formula	symmetry	system	experiment	method	theoretical Eg^dir [eV]
double perovskite LiSr2ReO6	Fm-3m	-	-	r²SCAN	2.207
InF3	R-3c	at 5 GPa	InF3 (R-3c) at ambient pressure: band gap 8.2 eV	HSE06@PBE	6.447
AlGaN2	P3m1	+1.5% equibiaxial strain in (0001)	-	HSE06@PBE	3.986
4H-SiC	P63mc	+0.8% biaxial strain in the (11-20) plane	unstrained SiC (3C, F-43m): smallest direct gap 6.0 eV (298 K)	HSE06	4.341